Computed values

RPBE ΔSCF on r2SCAN+rVV10 geometries predicts that a surface Ti atom (bonded to 3 O, and to 2 O of the adsorbate; 0.9 Å above the adsorbate-free surface's top heavy atom) beside reacted H2O2 (split into 2 × OH (on Ti)) on TiN(111) with a complete O monolayer at the would-be N positions and 1/3 ML of H bound to O (adsorption density 1.08 nm⁻²) (remark: its lab check passed, but had no case like this; an idealized termination; its calibration, in a metal, may not carry over; other products may be lower) has a core-level Ti 2p3/2 binding energy (from the Fermi level, calibrated to one measured line) of 456.10 eV. PBEsol ΔSCF on r2SCAN+rVV10 geometries gives a surface Ti atom (bonded to 7 Si, and to O of the adsorbate; 0.1 Å above the adsorbate-free surface's top heavy atom; one of 2 alike) beside intact adsorbed RuO4 on bare C54-TiSi2(001) (coverage 0.64 per nm²) (remark: its lab check passed, but had no case like this; the thin slab distorts; the surface is metastable, as it has a lower form; partly dissociated, with a bond stretched by over 18%; its calibration, in a metal, may not carry over; at best metastable, as a reacted form is lower; a bond of the surface opens) a core-level Ti 2p3/2 binding energy (from the Fermi level, calibrated to one measured line) of 454.11 eV.